First-principles data

Calculations on fluorite-type PtSn2 with PBE yield a ν (Hill average) of 0.371, a vL (polycrystal) of 3.476 km/s, a transverse wave speed cT in a polycrystalline solid of 1.576 km/s and a Debye temperature derived from elastic moduli of 183.8 K.
With PBEsol, we obtain for Co6 Nb1 Ta1 (P4/mmm, No. 123) (+4.5% uniaxial strain along [001], other dimensions held) a N(E) within ~0.2 eV of EF of 1.131 states/eV per atom and an axial stress under uniaxial loading (tensile positive) of 16.22 GPa.
With r2SCAN+rVV10, we obtain for C6 Ge1 Si5 (P3m1, No. 156) an atomic volume of 10.6 Å^3/atom.
Calculations on Co3 Ga1 Mn3 Si1 (P4mm, No. 99) with SevenNet-l3i5 (machine-learned potential) (remark: doubtful: it relaxed to a cell whose proportions differ from the given one's by over 8%) yield an atomic volume of 11.4 Å^3/atom.
Calculations on Co1 Fe6 Pd1 (Amm2, No. 38) (+2.25% shear strain between [100] and [010]) with r²SCAN yield a net magnetic moment μ of 2.38 μB per atom.
With MACE-MPA-0 (machine-learned potential), we obtain for Ge2 S2 Se1 Sn2 Te1 (P1, No. 1) an E_form of -0.26 eV/atom.
With LAK, we obtain for PdSb (Fm-3m) an E_form of -0.14 eV/atom.
Calculations on Li2TaNbO6 (R3) (+1.6% uniaxial strain along [1-100]) with PBEsol yield a mean strain normal to the load axis of -0.329 %.
Calculations on Al2TeSe (Fmmm) with PBE yield a crystallographic density Dx of 4.134 g cm⁻³, an average nearest-neighbour interatomic distance of 2.675 angstrom, a lattice parameter along the a axis of 6.398 angstrom, a cell parameter along the b axis of 11.34 angstrom, a lattice parameter c of 11.54 angstrom and an average distance from the Al site to the atoms in its nearest-neighbour shell of 3.122 angstrom.
Calculations on Eu1 Pb1 Te2 (R-3m, No. 166) with r²SCAN yield a net magnetic moment μ of 1.75 μB per atom.
With PBEsol, we obtain for RbK5Br6 (C2/m) a CBM effective mass of 0.37 mₑ.
With PBE, we obtain for N1 Zr1 (Fm-3m, No. 225) (on the lattice of TiN) a bulk elastic modulus of 619 GPa. In the lab, unstrained N1 Zr1 (cubic rocksalt, Fm-3m) shows a bulk modulus of 249 GPa.
With PBEsol, we obtain for Cr1 Ge2 S3 (Immm, No. 71) (+2.4% uniaxial strain along [001]) a longest Ge bond length in the first coordination shell of 2.758 angstrom and a mean strain normal to the load axis of -0.792 %.
Calculations on Al2 La1 O6 Sc1 (P-3m1, No. 164) with revTPSS yield a directionally averaged hole effective mass (harmonic mean) of 1.640 mₑ.
With LDA, we obtain for Co3 Cu3 Sn2 (R-3m, No. 166) a net magnetic moment μ of 0.34 μB per atom.
Calculations on Cd3 Pd1 (Pm-3m, No. 221) (+3% uniaxial strain along [001], other dimensions held) with vdW-DF2 yield a N(E) within ~0.2 eV of EF of 0.343 states/eV per atom, an avg. Fermi velocity vF of 11.16 10⁵ m/s, an E(ε) − E(0) of 4.514 meV/atom and an axial stress under uniaxial loading (tensile positive) of 2.014 GPa.
Calculations on Sn1 Te4 Zr1 (P-3m1, No. 164) (+0.5% biaxial strain in the (0001) plane) with r2SCAN+D3(BJ) yield an atomic volume of 32.0 Å^3/atom.
Calculations on SnSi5C4Ge2 (R3) with r²SCAN yield an E_form of 0.24 eV/atom.
With PBEsol, we obtain for Al1 B1 N2 (P3m1, No. 156) (+3% biaxial strain in the (0001) plane) a calculated minimum direct energy gap of 4.558 eV.
Calculations on Co2 Cr1 P2 Re1 (Pmn21, No. 31) with LDA (remark: doubtful: the average over energy may be far from the value at the Fermi level itself, and can even change the other way) yield a N(E) within ~0.4 eV of EF of 0.937 states/eV per atom.
With PBE0@PBE, we obtain for fluorite ZrO2 a calculated band gap of 6.08 eV. Experimentally, it has a band gap of 5.8 eV (cubic fluorite, indirect).
Calculations on N4 Si1 Zr2 (Fd-3m, No. 227) with PBEsol yield a ν (Hill average) of 0.271, a vL (polycrystal) of 8.716 km/s, a transverse wave speed cT in a polycrystalline solid of 4.887 km/s and a Debye temperature derived from elastic moduli of 713.4 K.
With PBEsol, we obtain for Al3 In5 N8 (Cmm2, No. 35) (on the lattice of In5Ga3N8) an average nearest-neighbour interatomic distance of 2.036 angstrom and a ⟨dNN⟩ (Al site, 4-fold coordination) of 1.950 angstrom.
Calculations on Mo3 S8 W1 (P-6m2, No. 187) (-2% biaxial strain in the (0001) plane) with PBE+D3(BJ) yield a lattice parameter along the a axis of 3.086 angstrom, a lattice parameter c of 24.33 angstrom, a crystallographic density Dx of 6.023 g cm⁻³, an average nearest-neighbour interatomic distance of 2.388 angstrom, a minimum distance from S to its nearest neighbors of 2.386 angstrom and a longest S bond length in the first coordination shell of 2.395 angstrom.
Calculations on Au1 Cl6 Cu5 (P3m1, No. 156) with PBEsol yield a crystallographic density Dx of 5.176 g cm⁻³, an average nearest-neighbour interatomic distance of 2.266 angstrom, a lattice parameter along the a axis of 3.701 angstrom, a lattice parameter c of 19.68 angstrom and a ⟨dNN⟩ (Cl site, 4-fold coordination) of 2.347 angstrom.
With HSE06@PBE, we obtain for Hf1 O8 Si2 W1 (Imm2, No. 44) a calculated minimum direct energy gap of 1.579 eV.
With PBE, we obtain for Fe1 Ir6 Pt1 (P4/mmm, No. 123) a net magnetic moment μ of 0.30 μB per atom.
With PBEsol, we obtain for Cr3CuN (Pm-3m) a N(E) within ~0.4 eV of EF of 1.196 states/eV per atom.
Calculations on Ga3AlAs4 (P3m1) (+2.4% uniaxial strain along [0001]) with r²SCAN yield a mean strain normal to the load axis of -0.350 %.
With PBE, we obtain for a sheet of HfSn2Te3S2Se (+1% biaxial strain in its plane) a work function Φ of 5.53 eV.
With PBE, we obtain for an isolated sheet of Ga1 Sb1 Se2 Te1 (+1.5% biaxial strain in its plane) an E(ε) − E(0) of 3.123 meV/atom and a mean normal membrane stress (tension positive) of 1.243 N/m.
Calculations on As2 O8 Pb3 (C2, No. 5) with mBJ (remark: doubtful) yield a directionally averaged hole effective mass (harmonic mean) of 2.598 mₑ.